First-principles data

compound; case; theory; remark; Si-Si bond length (min) [angstrom]; longest Si–Si bond [angstrom]; Si(surface)-Cl(adsorbate) bond distance [angstrom]
adsorbate-free Si(100) with buckled Si-Si dimers in a p(2×2) arrangement; "surface Si atom (bonded to 3 Si, and to Cl of the adsorbate; 0.3 Å below the adsorbate-free surface's top heavy atom; one of 2 alike) beside intact adsorbed SOCl2, adsorbed at an areal density of 0.85/nm²"; r2SCAN+rVV10; "at best metastable, as a reacted form is lower; a bond of the surface opens"; 2.36; 2.39; 2.18